B3LYP-D4/C-PCM run on the fourth transition state in the aqueous cleavage of the Si-N bond of SiF3-NHSiF3 (a cluster model of silicon nitride) by water (helped by H3PO4), 3 further explicit waters, etchant at 1 mol/L, associative path; at this point: H transfer finished: r(Si–N_leaving) = 2.040 Å, modulus of the imaginary frequency ωi = 262 cm-1
B3LYP-D4/C-PCM run on fourth intermediate in the aqueous cleavage of the Si-N bond of Si(NH2)F2-N(SiH3)2 (a cluster model of silicon nitride) by HF with HCl, 3 further explicit waters, etchant at 1 mol/L, its parts already together, associative path; at this point: adduct finished: r(Si–N_leaving) = 1.965 Å, new Si–O bond length = 1.749 Å, entering group–reaction centre–leaving group bond angle = 92 deg
B3LYP-D4/C-PCM run on intermediate of the aqueous H3PO4 reaction breaking the Si-N linkage in the SiN_x cluster model Si(OH)3-NHSiH3, 2 further explicit waters, etchant at 1 mol/L, associative path; at this point: adduct finished: r(Si–N_leaving) = 1.987 Å
B3LYP-D4/C-PCM run on intermediate in the aqueous cleavage of the Si-N bond of Si(OH)3-NHSiH3 (a cluster model of silicon nitride) by acid hydrolysis with H3O⁺, 1 further explicit water, etchant at 1 mol/L, associative path; at this point: adduct finished: r(Si–N_leaving) = 1.917 Å
B3LYP-D4/C-PCM run on INT2, aqueous Si–N bond cleavage of silicon nitride cluster Si(NHSiH3)(NH2)2–NHSiH3 by H3PO4 with H3O⁺, 3 further explicit waters, etchant at 1 mol/L, its parts already together, associative path; at this point: adduct finished: r(Si–N_leaving) = 1.842 Å, new Si–O bond length = 1.655 Å, entering group–reaction centre–leaving group bond angle = 113 deg
B3LYP-D4/C-PCM run on second transition state in the aqueous cleavage of the Si-N bond of Si(OSi(OH)3)(OH)2-NHSiH3 (a cluster model of nitride with silica on it) by OH⁻ with N(CH3)4⁺, 3 further explicit waters, etchant at 1 mol/L, its parts already together, associative path; at this point: H transfer finished: r(Si–N_leaving) = 1.916 Å, modulus of the imaginary frequency ωi = 810 cm-1
B3LYP-D4/C-PCM run on first transition state in the aqueous cleavage of the Si-N bond of Si(NH2)2(OH)-NH2 (a cluster model of silicon nitride) by F⁻ with NH4⁺, 3 further explicit waters, etchant at 1 mol/L, its parts already together, associative path; at this point: Si-F forms finished: r(Si–N_leaving) = 1.872 Å, modulus of the imaginary frequency ωi = 141 cm-1, r(Si–F, forming) = 2.312 Å, ∠(forming bond, bond to LG) = 76 deg
B3LYP-D4/C-PCM run on fourth intermediate in the aqueous cleavage of the Si-N bond of Si(NH2)F2-N(SiH3)2 (a cluster model of silicon nitride) by H3PO4 with H3O⁺, 3 further explicit waters, etchant at 1 mol/L, its parts already together, associative path; at this point: adduct finished: r(Si–N_leaving) = 1.956 Å
B3LYP-D4/C-PCM run on the fourth transition state in the aqueous cleavage of the Si-N bond of Si(OSiH3)2(NH2)-NHSiH3 (a cluster model of silicon oxynitride) by HF with HCl, 3 further explicit waters, etchant at 1 mol/L, its parts already together, associative path; at this point: Si-N breaks finished: r(Si–N_leaving) = 3.322 Å, modulus of the imaginary frequency ωi = 33 cm-1
ωB97X-D3(BJ) run on product complex of the gas-phase ligand exchange Cu(iPr-amd) + SiH2I2 → CuI + SiH2IN(C(CH3)(NCH(CH3)2))(CH(CH3)2), singlet; iPr-amd: N,N'-diisopropylacetamidinate finished: r(Si–N) for the bond made in the reaction = 1.80 Å, MBO(Si–N) for the bond formed during the reaction = 1.59
B3LYP-D4/C-PCM run on aqueous-phase first transition state for Si-N bond cleavage of Si(CH3)3-NHSiH3, a SiCN cluster model, by OH⁻ in the presence of N(CH3)4⁺, 3 further explicit waters, etchant at 1 mol/L, its parts already together, associative path; at this point: Si-O forms finished: r(Si–N_leaving) = 1.876 Å, modulus of the imaginary frequency ωi = 66 cm-1, r(Si–O, forming) = 2.207 Å, ∠(forming bond, bond to LG) = 175 deg
B3LYP-D4/C-PCM run on first TS of Si-N bond scission by HF in aqueous solution (Si(OH)3-NH2 cluster model of silicon nitride), 4 further explicit waters, etchant at 1 mol/L, associative path; at this point: Si-F forms finished: r(Si–N_leaving) = 1.873 Å, modulus of the imaginary frequency ωi = 124 cm-1, r(Si–F, forming) = 2.407 Å, ∠(forming bond, bond to LG) = 177 deg
B3LYP-D4/C-PCM run on third transition state in the aqueous cleavage of the Si-N bond of Si(NH2)F2-NHSiH3 (a cluster model of silicon nitride) by HO2⁻ (keeping its O-O bond), 3 further explicit waters, etchant at 1 mol/L, associative path; at this point: Si-O forms and 2 H transfers finished: r(Si–N_leaving) = 1.777 Å, modulus of the imaginary frequency ωi = 839 cm-1, r(Si–O, forming) = 1.978 Å, ∠(forming bond, bond to LG) = 92 deg
B3LYP-D4/C-PCM run on second intermediate in the aqueous cleavage of the Si-N bond of Si(OSiH3)3-NHSiH3 (a cluster model of silicon oxynitride) by water (helped by NH3), 3 further explicit waters, etchant at 1 mol/L, associative path; at this point: adduct finished: r(Si–N_leaving) = 1.736 Å
B3LYP-D4/C-PCM run on the first intermediate in the aqueous cleavage of the Si-N bond of Si(NH2)F2-NHSiH3 (a cluster model of silicon nitride) by two HF, 3 further explicit waters, etchant at 1 mol/L, its parts already together, associative path; at this point: adduct finished: r(Si–N_leaving) = 1.722 Å
B3LYP-D4/C-PCM run on first intermediate in the aqueous cleavage of the Si-N bond of Si(NH2)2-NH in the ring Si(NH2)2NH(SiH2NH)3 (a cluster model of silicon nitride) by water, 3 further explicit waters, in pure water, associative path; at this point: adduct finished: r(Si–N_leaving) = 1.755 Å, new Si–O bond length = 1.769 Å, entering group–reaction centre–leaving group bond angle = 90 deg
B3LYP-D4/C-PCM run on first intermediate formed when HF2⁻ cleaves the Si-N bond of SiF3-NHSiF3 (a silicon nitride model cluster) in water, 3 further explicit waters, etchant at 1 mol/L, associative path; at this point: adduct finished: r(Si–N_leaving) = 1.736 Å, new Si–O bond length = 1.711 Å, entering group–reaction centre–leaving group bond angle = 123 deg
B3LYP-D4/C-PCM run on second saddle point along the path for aqueous-phase Si–N cleavage by H2PO4⁻ in a Si(NH2)(OH)2–NHSiH3 cluster representing silicon nitride, 3 further explicit waters, etchant at 1 mol/L, associative path; at this point: H transfer finished: r(Si–N_leaving) = 1.879 Å, modulus of the imaginary frequency ωi = 950 cm-1
B3LYP-D4/C-PCM run on the first intermediate in the aqueous cleavage of the Si-N bond of Si(OSiH3)(NH2)2-NHSiH3 (a cluster model of silicon oxynitride) by water (helped by NH3), 3 further explicit waters, etchant at 1 mol/L, associative path; at this point: adduct finished: r(Si–N_leaving) = 1.739 Å
B3LYP-D4/C-PCM run on first saddle point along the path for aqueous-phase Si–N cleavage by OH⁻ in a SiF3–NHSi(NH2)3 cluster representing silicon nitride, 3 further explicit waters, etchant at 1 mol/L, associative path; at this point: Si-O forms and H transfer finished: r(Si–N_leaving) = 1.666 Å, modulus of the imaginary frequency ωi = 52 cm-1, r(Si–O, forming) = 2.766 Å, ∠(forming bond, bond to LG) = 80 deg
ωB97X-D3(BJ) run on gas-phase proton-transfer ligand exchange between Si(CH3)3(N(CH3)2) and PH3 forming CH3Si(CH3)2PH2 + HN(CH3)2 finished: Si–N interatomic distance for the bond that reacts in the first reactant = 1.74 Å, MBO of the reacting Si–N bond in reactant 1 = 1.07, Hirshfeld atomic charge on silicon in reactant 1 = 0.41 e, second reactant's reacting H–P bond length = 1.42 Å, MBO(H–P) for the reacting bond in the second reactant = 0.98
ωB97X-D3(BJ) run on the gas-phase protolysis SiH(N(CH3)2)3 + CH3OH → SiH(N(CH3)2)2(OCH3) + HN(CH3)2 finished: Si–N interatomic distance for the bond that reacts in the first reactant = 1.72 Å, MBO of the reacting Si–N bond in reactant 1 = 1.14, Hirshfeld atomic charge on silicon in reactant 1 = 0.41 e, second reactant's reacting H–O bond length = 0.96 Å, MBO(H–O) for the reacting bond in the second reactant = 0.98
B3LYP-D4/C-PCM run on TS1 for F⁻ cleaving the Si-N bond of SiF3-N(SiH3)2, a Si3N4 cluster model, in water, no further explicit waters, etchant at 1 mol/L, associative path; at this point: Si-F forms finished: r(Si–N_leaving) = 1.692 Å, modulus of the imaginary frequency ωi = 63 cm-1, r(Si–F, forming) = 3.059 Å, ∠(forming bond, bond to LG) = 177 deg
B3LYP-D4/C-PCM run on second TS in the cleavage of the Si-N bond of Si(NH2)F2-NHSiH3 by HF with H3PO4 in water (cluster model of Si₃N₄), 3 further explicit waters, etchant at 1 mol/L, its parts already together, associative path; at this point: Si-F forms and 2 H transfers finished: r(Si–N_leaving) = 1.762 Å, modulus of the imaginary frequency ωi = 140 cm-1, r(Si–F, forming) = 2.320 Å, ∠(forming bond, bond to LG) = 176 deg